Calculated properties

| Crystal | Case | Functional | Remark | Result |
|---|---|---|---|---|
| defect complex of an oxygen vacancy and an added nitrogen atom near the a-HfO2/a-InGaZn4O7 heterointerface | 1.0 Å into the amorphous HfO2 from interface 1 | HSE | one site in one model; the defect moves or rebonds away from this site; a lower structure may be missing; includes a wider rearrangement of the stack; not checked against measurements | binding energy E_b referenced to an isolated N atom, positive for a bound state, for the Fermi level at the valence band maximum of amorphous InGaZn4O7 6.66 eV; binding energy of N relative to a free N atom (positive if bound), Fermi level at midgap of amorphous InGaZn4O7 2.95 eV |
| an O vacancy with added N near the interface of amorphous HfO2 on amorphous SiO2 | 2.0 Å into the amorphous HfO2 from interface 1 | HISS | one site in one model; a nearby site is lower; a lower state of another sort isn't counted; not checked against measurements | dissociation energy for release of a free N atom, defect charge q = +1 in both initial and final states 3.90 eV |
| O vacancy plus N close to the interface between SiO2 and a polar face of Al0.25Ga0.75N | 1.0 Å into the amorphous SiO2 from interface 1, the metal face, (0001), of Al0.25Ga0.75N against SiO2 | HISS | one site in one model; not checked against measurements | dissociation energy for release of a free N atom, defect charge q = +1 in both initial and final states 4.79 eV; dissociation energy for release of a free N atom, defect charge q = 0 in both initial and final states 5.22 eV; binding energy relative to an isolated N atom with the Fermi level at the conduction band minimum of Al0.25Ga0.75N (positive = bound) 6.36 eV |
| an O vacancy with added N near the interface of SiO2 on Si0.75Ge0.25(001) strained to Si | 0.3 Å into the Si0.75Ge0.25 from interface 1 | HSE | one site in one model; the defect moves or rebonds away from this site; not checked against measurements | binding energy of N in the p-type limit (E_F at the Si0.75Ge0.25 VBM, free-atom reference, positive if bound) 5.89 eV |
| an O vacancy with added N near the interface of SiO2 on Si(001) (model 3) | 1.8 Å into the amorphous SiO2 from interface 1 | HSE | one site in one model; includes a wider rearrangement of the stack; the defect moves or rebonds away from this site; its depth differs with its charge; not checked against measurements | dissociation energy for release of a free N atom, defect charge q = 0 in both initial and final states 6.53 eV; dissociation energy to release a free N atom with the Fermi level at midgap of Si (positive if bound) 6.53 eV |
| oxygen-vacancy–nitrogen complex near the interface of Al2O3-capped Al0.25Ga0.75N(0001) | 0.8 Å into the amorphous Al2O3 from interface 1, the Ga face, (0001), of Al0.25Ga0.75N against Al2O3 | HSE | one site in one model; a nearby site is lower; a lower state of another sort isn't counted; a lower structure may be missing; a lower electronic state wasn't relaxed; not checked against measurements | binding energy of N in the p-type limit (E_F at the Al0.25Ga0.75N VBM, free-atom reference, positive if bound) 2.55 eV |
| N-decorated O vacancy near the interface of amorphous SiO2 on amorphous InGaZnO4 (interface model 2) | 0.5 Å into the amorphous InGaZnO4 from interface 1 | HISS | one site in one model; includes a wider rearrangement of the stack; a lower structure may be missing; an unsure charge correction; not checked against measurements | binding energy of N relative to a free N atom (positive if bound), Fermi level at midgap of amorphous InGaZnO4 3.23 eV |